Calculated properties

We ran r2SCAN on Pd6AgAs in C2/m and found that its unscreened Drude plasma energy is 4.57 eV, its unscreened plasma energy (minimum over polarisation directions) is 4.43 eV, its quasi-static Q$_{LSPR}$ (−ε$_1$/ε$_2$) at 633 nm is 0.47, its solar absorptance of an opaque sample is 35 %, its T$_{vis}$ of a 10 nm film is 28 % and its width of the photon-energy range with hyperbolic dispersion is 0.00 eV.
When ZrAgZn$_2$ in Cmcm, orthorhombic is calculated with r2SCAN, the unscreened Drude plasma energy is 3.85 eV, the unscreened plasma energy (minimum over polarisation directions) is 3.54 eV, the lowest plasmon energy is 13.50 eV, the quasi-static Q$_{LSPR}$ (−ε$_1$/ε$_2$) at 633 nm is 0.07, the solar absorptance of an opaque sample is 42 % and the T$_{vis}$ of a 10 nm film is 24 %.